Computed values

With r2SCAN meta-GGA, we obtain for cubic aluminum (Al) [Fm-3m, #225] (uniaxial tension along [111] superimposed on a constant hydrostatic tensile stress of 2 GPa, other stress components relaxed, stress and strain relative to the hydrostatic state) a lowest normal-mode frequency of a small supercell at tensile strain ε = 10% (centre-of-mass translations omitted, negative for an unstable mode) of 2.71 THz and a lowest normal-mode frequency of a small supercell at tensile strain ε = 15% (centre-of-mass translations omitted, negative for an unstable mode) of 1.17 THz.

Calculations on a 3-atom Ni cluster on α-cristobalite SiO2(101) with 4.9 F per nm² with r2SCAN+rVV10 (remark: this method missed its lab check; reactions weren't searched for, so a lower one may exist) yield a ΔE (surface-bond-breaking vs lowest-energy intact configuration) of -0.47 eV.

Calculations on HCHO* ⟶ HCO* + H* at the Si-terminated (011) facet of PtSi (lattice constants b < a < c) with rev-vdW-DF2 (remark: this method missed its lab check) yield an activation energy from the adsorbed reactant of 1.41 eV and a TS energy vs. gas-phase reactant of -0.60 eV.

Calculations on the reaction Si-H + H2O → Si-OH + H2 of one molecule with one Si-H bond in hydrogenated amorphous silicon carbonitride (SiCN:H) with 21% H (modelled as Si46N32C26H28) (at one 1.46 Å bond picked as typical, with the attacked Si bonded to 1 H and 3 N, and the leaving H to 1 Si) with r2SCAN+rVV10 (remark: the glass is a bond-switching model; other bonds change too; this glass's gap and easiest reactions may be those of defects) yield a ΔZPE of the pre-reaction complex (vs. free molecule + bare glass) of 0.11 eV.

With transition-state theory with Eckart tunneling on ωB97M-V//ωB97X-D3(BJ), we obtain for the gas-phase reaction HfCp2Cl2 + Si(OH)(CH3)(OSiH3)2 → Hf(OSi(CH3)(OSiH3)2)Cp2Cl + HCl (second reactant: a molecular model of a silanol beside a methyl; surface modeled: a low-k organosilicate) (remark: not checked against measurements; overstated, as the saddle lies below the reactants) a common logarithm of the high-pressure limiting rate coefficient in cm³ molecule⁻¹ s⁻¹ at 100 °C of -16.4, a common logarithm of the high-pressure limiting rate coefficient in cm³ molecule⁻¹ s⁻¹ at 200 °C of -16.8, a common logarithm of the high-pressure limiting rate coefficient in cm³ molecule⁻¹ s⁻¹ at 300 °C of -16.9 and a common logarithm of the high-pressure limiting rate coefficient in cm³ molecule⁻¹ s⁻¹ at 400 °C of -17.0.

Calculations on H_O (one H on an O site) in amorphous In-Ga-Zn oxide with In:Ga:Zn = 3:2:1 (averaged over 4 sites with neighbourhood 2 In + 2 Ga) with HSE06 hybrid DFT (remark: a learned potential made the glass; not checked against measurements) yield a reaction energy per H atom for vacancy filling by H2 gas (negative if favourable), vacancy charge 0 empty and +1 filled, EF at the conduction band minimum of -0.21 eV.

With r2SCAN meta-GGA, we obtain for an O atom (of a hydroxyl; neighbours Ga at 1.94 Å (which has 5 O), In at 2.18 Å (6 O), In at 2.54 Å (6 O); H at 1.022 Å; 1.02 Å from the defect) at interstitial H (charge +1; as a hydroxyl; nearest metals Ga at 2.4 Å, Ga at 2.5 Å, In at 2.5 Å, In at 2.6 Å and Ga at 3.1 Å) in amorphous In-Ga-O with In:Ga = 1:1 (remark: such values missed their lab check; a learned potential made the glass) a ¹⁷O quadrupolar coupling constant C_Q of -3.45 MHz and an electric field gradient asymmetry parameter of 0.33.

With harmonic transition-state theory on RPBE//rev-vdW-DF2, we obtain for the reaction Ru(PhEt)(chd)* → Ru(cyclo[C(CHCH3)CHCHCHCHCH])(chd)* + H* on Ru(0001) precovered with 3.8 NH per nm² (1.59 nm² cell, PhEt: ethylbenzene, chd: 1,3-cyclohexadiene) (remark: any barrier to entering the layer is left out; may be too fast, as any rise to the separated fragments isn't counted) a decadic logarithm of the reactive sticking coefficient at 300 °C in the absence of blocking by the layer of -19.4.